Calculated properties

| Formula | Space group | Case | Theory | Result |
|---|---|---|---|---|
| NiCoVSe₄ | Imma, orthorhombic | - | r2SCAN meta-GGA | volume 19.4 Å³ per atom |
| BaLaRh | P3̄m1, trigonal | - | DFT (PBE) | formation energy -0.32 eV per atom |
| MgTi₂O₄ | I4₁/a, tetragonal | bands: r2scan, kelvin: 600 | r²SCAN+DMFT on the frontier bands at 600 K, paramagnetic | gap of the paramagnet by DMFT on the frontier bands 1.8 eV; lasting local moment by DMFT on the frontier bands 1 μB |
| Ir₃Al₃Ge₄ | Im3̄m, cubic | - | DFT (PBE) | magnetic moment 0.00 μB per atom |
| SrCaGe | Pnma | temperature: 900, doping: 20 | a constant relaxation time in r²SCAN with spin-orbit coupling | Seebeck coefficient with 10²⁰ electrons per cm³ at 900 K from the bands alone -187 μV/K; Seebeck coefficient with 10²⁰ holes per cm³ at 900 K from the bands alone 325 μV/K |
| LuAlSe₃ | P2₁/m, monoclinic | - | r²SCAN+rVV10 | volume 27.2 Å³ per atom |
| CuFeCl₆ | R3, rhombohedral | - | r²SCAN+U | volume 23.9 Å³ per atom |
| Al₂SiCN₂ | R3m, rhombohedral | - | r2SCAN meta-GGA | energy above competing phases 30 meV/atom |